Computed values

- InGaZnO4 (R3m) with V on 11.1% of the Zn sites (1.4×10²¹ cm⁻³), crystal with Ga and Zn in separate layers, periodic array of neutral dopants, at the undoped r2SCAN lattice, no spin-orbit coupling: HSE06 on r2SCAN geometries (remark: not checked against measurements) theoretical mean energy of the majority-spin V d level in the gap (above the valence band edge) 1.51 eV, theoretical bottom of the majority-spin V d level in the gap (above the valence band edge) 1.50 eV, theoretical top of the majority-spin V d level in the gap (above the valence band edge) 1.53 eV, filling of the majority-spin V d level in the gap 100 %, share on V of the majority-spin V d level in the gap 77 %